Task: estimate the LAK result for GeMnRhTi in F-43m (+0.8% equibiaxial strain in (001)).
Answer: energy difference ΔE with respect to the unstrained lattice 1.925 meV atom⁻¹ and half-trace of the in-plane stress tensor (compression negative) 2.975 GPa